1. Y<sub>3</sub>Sc<sub>2</sub>AlN<sub>6</sub> (P3m1, no. 156), uniaxially strained by -2.4% along [11-20]: PBE mean transverse normal strain 0.650 %
2. CSi<sub>3</sub> (P3m1, no. 156), uniaxially strained by -2.4% along [0001]: PBEsol mean transverse normal strain 1.046 %
3. Ta<sub>2</sub>WN<sub>3</sub> (P-6, no. 174), uniaxially strained by -2.25% along [0001]: PBE mean transverse normal strain 0.638 %
4. TiNbN2 (P4/mmm), +0.5% uniaxial strain along [110]: PBE mean transverse normal strain -0.075 %
5. Cd<sub>2</sub>SSe (P3m1, no. 156), uniaxially strained by +3% along [0001]: PBE mean transverse normal strain -0.878 %
6. K2TaSbO6 (P4/mmm), +1% uniaxial strain along [110]: r2SCAN mean transverse normal strain -0.235 %
7. Sc<sub>3</sub>InN<sub>4</sub> (R-3m, no. 166), uniaxially strained by +2.4% along [1-100]: PBE mean transverse normal strain -0.475 %
8. MgZnO<sub>2</sub> (P-6m2, no. 187), uniaxially strained by -0.8% along [0001]: PBEsol mean transverse normal strain 0.248 %
9. Hg<sub>2</sub>SeTe (P3m1, no. 156), uniaxially strained by +3% along [11-20]: PBEsol mean transverse normal strain -1.127 %
10. ScGaAlN<sub>3</sub> (I4mm, no. 107), uniaxially strained by +1.5% along [110]: PBE mean transverse normal strain -0.405 %
11. Co<sub>2</sub>Ag<sub>2</sub>AlAs (P3m1, no. 156), uniaxially strained by +3% along [0001]: PBE mean transverse normal strain -0.737 %
12. CdZnS<sub>2</sub> (R3m, no. 160), uniaxially strained by -1.6% along [0001]: r2SCAN mean transverse normal strain 0.511 %
13. Ga5AlAs6 (P3m1), -0.8% uniaxial strain along [1-100]: PBE mean transverse normal strain 0.187 %
14. InNbS4 (P-6m2), +3% uniaxial strain along [11-20]: PBE+D3(BJ) mean transverse normal strain -1.277 %
15. MoReS<sub>2</sub>Se<sub>2</sub> (P-6m2, no. 187), uniaxially strained by -1% along [1-100]: PBE+D3(BJ) mean transverse normal strain 0.215 %
16. 2H-WSe<sub>2</sub>, uniaxially strained by -0.8% along [1-100]: PBE+D3(BJ) mean transverse normal strain 0.134 %